| compound | case | method | remark | quadrupole coupling C_Q of ²H [MHz] | field-gradient asymmetry η |
|---|---|---|---|---|---|
| amorphous Ga-Zn oxide (Ga:Zn = 1:1) | H atom (neighbours Zn at 1.58 Å (which has 3 O), Zn at 1.89 Å (4 O); nearest O at 2.61 and 2.74 Å) at an O vacancy with one H 2.2 Å away (charge -1; as H on metal; the missing O was bonded to 1 Ga and 3 Zn; the metals nearest to the vacant site are Zn at 1.5 Å, Zn at 1.9 Å, Zn at 2.1 Å, Ga at 2.3 Å and Ga at 3.4 Å) | LAK on r2SCAN geometries | such values missed their lab check, which had only other elements; a learned potential made the glass; the structure isn't a minimum in HSE06; metals trap two of the electrons | 0.064 | 0.32 |
| amorphous InGaZnO₄ cooled from the melt at 3 K/ps | H atom (neighbours Zn at 1.65 Å (which has 3 O), Zn at 1.89 Å (4 O); nearest O at 2.58 and 2.71 Å) at an O vacancy holding one H (charge -1; as H on metal; the missing O was bonded to 2 Ga and 2 Zn; nearest metals Ga at 1.6 Å, Zn at 1.7 Å, Zn at 2.0 Å, Ga at 2.5 Å and Zn at 3.4 Å) | r2SCAN meta-GGA | such values missed their lab check, which had only other elements; a learned potential made the glass; it may ionize in a larger cell; metals trap two of the electrons, and in HSE06 such forms are almost never as stable as charge +1 | 0.064 | 0.12 |
| amorphous In-Ga oxide (In:Ga = 1:5) | H atom (neighbours Ga at 1.53 Å (which has 3 O); nearest O at 2.56 and 2.62 Å) at an O vacancy holding one H (charge -1; as H on metal; the missing O was bonded to 3 Ga; nearest metals Ga at 1.8 Å, Ga at 1.8 Å, Ga at 2.0 Å, Ga at 3.3 Å and Ga at 3.6 Å) | r2SCAN meta-GGA | such values missed their lab check, which had only other elements; a learned potential made the glass; metals trap two of the electrons, and in HSE06 such forms are almost never as stable as charge +1 | 0.086 | 0.05 |
| a-InZnO (In:Zn = 2:1) | H atom (neighbours In at 1.85 Å (which has 4 O), In at 1.89 Å (5 O); nearest O at 2.62 and 2.68 Å; H at 2.26 Å) at an O vacancy holding two H (charge 0; as two H on metals; the missing O was bonded to 2 In and 2 Zn; nearest metals Zn at 2.1 Å, In at 2.3 Å, In at 2.5 Å, In at 3.0 Å and Zn at 3.3 Å) | HSE06 on r2SCAN geometries | such values missed their lab check, which had only other elements; a learned potential made the glass; includes a lasting rearrangement of the glass | 0.055 | 0.50 |
| a-GaZnO (Ga:Zn = 5:1) | H atom (neighbours Ga at 1.63 Å (which has 4 O), Ga at 1.65 Å (4 O); nearest O at 2.38 and 2.38 Å) at interstitial H (charge -1; as H on metal; nearest metals Ga at 1.6 Å, Ga at 1.6 Å, Ga at 2.9 Å, Ga at 3.0 Å and Ga at 3.3 Å) | HSE06 on r2SCAN geometries | such values missed their lab check, which had only other elements; a learned potential made the glass; usually not the lowest form at this charge | 0.128 | 0.02 |
| a-InGaO (In:Ga = 1:2) | H atom (neighbours Ga at 1.55 Å (which has 3 O); nearest O at 2.63 and 2.76 Å) at interstitial H (charge -1; as H on metal; nearest metals Ga at 1.5 Å, In at 2.7 Å, Ga at 2.8 Å, Ga at 3.5 Å and Ga at 3.6 Å) | r2SCAN meta-GGA | such values missed their lab check, which had only other elements; a learned potential made the glass; usually not the lowest form at this charge; includes a lasting rearrangement of the glass | 0.079 | 0.11 |